Computed values

With HSE06 + transition-state theory with a kT/h prefactor, we obtain for a Si dangling bond (three O back bonds) near the interface of SiO2 with the polar faces of 4H-SiC (4.6 Å into the amorphous SiO2 from interface 1, the Si face, (0001), of 4H-SiC against SiO2, total charge 0, reaction: Si-H + H2O → Si-OH + H2) (remark: one path at one site in one model; not checked against measurements) a log10(k_forward [s⁻¹]), ZPE included, at 125 °C of -8.7, a log10(k_forward [s⁻¹]), ZPE included, at 400 °C of 0.4, a log10 of the reverse-reaction rate per second with zero-point vibrational energy correction, 125 °C of -20.1 and a log10 of the reverse-reaction rate per second with zero-point vibrational energy correction, 400 °C of -6.4.
Calculations on a V_O defect in the vicinity of the interface between HfO2/SiO2 and Si0.75Ge0.25(001) coherently strained to Si (1.2 Å into the amorphous SiO2 from interface 1, the upper (001) face of Si0.75Ge0.25 against SiO2, total charge 0, reaction: Si-Si + H2 → Si-H + H-Si) with RPBE + transition-state theory with a kT/h prefactor (remark: one path at one site in one model; not checked against measurements) yield a log10(k_forward [s⁻¹]), ZPE included, at 125 °C of -14.3, a log10(k_forward [s⁻¹]), ZPE included, at 400 °C of -3.0, a log10 of the reverse-reaction rate per second with zero-point vibrational energy correction, 125 °C of -17.5 and a log10 of the reverse-reaction rate per second with zero-point vibrational energy correction, 400 °C of -4.8.
Calculations on a regular Si–Si linkage near the (001) Si/SiO2 interface (model #3) (1.6 Å into the Si from interface 1, total charge 0, reaction: Si-Si + HF → Si-F + H-Si) with r2SCAN + transition-state theory with a kT/h prefactor (remark: one path at one site in one model; an end point may not be fully relaxed; not checked against measurements) yield a log10(k_forward [s⁻¹]), ZPE included, at 125 °C of -7.9, a log10(k_forward [s⁻¹]), ZPE included, at 400 °C of 0.9, a log10 of the reverse-reaction rate per second with zero-point vibrational energy correction, 125 °C of -11.6 and a log10 of the reverse-reaction rate per second with zero-point vibrational energy correction, 400 °C of -1.4.
Calculations on a regular Zn-O bond near the interface of amorphous SiO2 on amorphous InGaZnO4 (0.6 Å into the amorphous SiO2 from interface 1, total charge 0, reaction: Zn-O + H2 → Zn-H + H-O) with RPBE + transition-state theory with a kT/h prefactor (remark: one path at one site in one model; not checked against measurements) yield a log10(k_forward [s⁻¹]), ZPE included, at 125 °C of -21.9 and a log10(k_forward [s⁻¹]), ZPE included, at 400 °C of -7.4.
Calculations on an O vacancy near the interface of SiO2 on Si-strained Si0.75Ge0.25(001) (0.9 Å into the Si0.75Ge0.25 from interface 1, total charge 0, reaction: Si-Si + H2 → Si-H + H-Si) with r2SCAN + transition-state theory with a kT/h prefactor (remark: one path at one site in one model; the reactants have a lower arrangement; not checked against measurements) yield a log10(k_forward [s⁻¹]), ZPE included, at 125 °C of -4.8 and a log10(k_forward [s⁻¹]), ZPE included, at 400 °C of 2.7.
Calculations on a near-interface N dangling bond with mixed back bonds (two Si, one Ga) for Si3N4 on polar-oriented Al0.25Ga0.75N (1.1 Å into the amorphous Si3N4 from interface 1, the metal face, (0001), of Al0.25Ga0.75N against Si3N4, total charge 0, reaction: N• + H2 → N-H + H) with HISS + transition-state theory with a kT/h prefactor (remark: one path at one site in one model; the released atom ends up bonded, not free; not checked against measurements) yield a log10(k_forward [s⁻¹]), ZPE included, at 125 °C of 11.0, a log10(k_forward [s⁻¹]), ZPE included, at 400 °C of 12.0, a log10 of the reverse-reaction rate per second with zero-point vibrational energy correction, 125 °C of -12.6 and a log10 of the reverse-reaction rate per second with zero-point vibrational energy correction, 400 °C of -2.0.
Calculations on Si dangling bond back-bonded to two Si and one O near the interface of the HfO2/SiO2/Si(001) stack (0.6 Å into the Si from interface 1, the upper (001) face of Si against SiO2, total charge 0, reaction: Si• + H2S → Si-SH + H) with r2SCAN+rVV10 + transition-state theory with a kT/h prefactor (remark: one path at one site in one model; the released atom ends up bonded, not free; more than one step, with one saddle converged; not checked against measurements) yield a log10(k_forward [s⁻¹]), ZPE included, at 125 °C of 9.1, a log10(k_forward [s⁻¹]), ZPE included, at 400 °C of 10.9, a log10 of the reverse-reaction rate per second with zero-point vibrational energy correction, 125 °C of -4.1 and a log10 of the reverse-reaction rate per second with zero-point vibrational energy correction, 400 °C of 3.1.